Calculated properties

| Crystal | Space group | Theory | Result |
|---|---|---|---|
| tetragonal Al7NiY2 | I41md | r2SCAN meta-GGA | calculated energy gap 0.00 eV |
| monoclinic RuC4O4I2 | C2/c | r2SCAN+rVV10 | ruthenium electric field gradient (Vzz) -5.60 ×10²¹ V/m²; EFG asymmetry parameter η at the Ru site 0.31; magnitude of e²qQ/h at the Ru site 62.3 MHz; highest Ru NQR frequency 18.4 MHz; iodine electric field gradient (Vzz) 74.5 ×10²¹ V/m²; EFG asymmetry parameter η at the I site 0.10 |
| Na2Hg(CO3)2 | R-3 | r2SCAN meta-GGA | electron band mass 0.71 m_0 |
| ScTaRh2 | P4/mmm | r2SCAN meta-GGA | Fermi-level density of states g(EF) in the presence of SOC 0.84 per eV per atom; cohesive energy including spin-orbit coupling 6.22 eV atom⁻¹ |